1. regular O site near the interface between amorphous InGaZn₄O₇ and amorphous Al₂O₃ on top of it, 0.4 Å into the amorphous Al2O3 from interface 2, total charge +1, reaction: O-H → H on another O, sought towards the channel's middle: HISS (remark: one path at one site in one model; not checked against measurements) forward barrier height 0.36 eV, reverse barrier 0.72 eV, energy change of the reaction (products minus reactants) -0.36 eV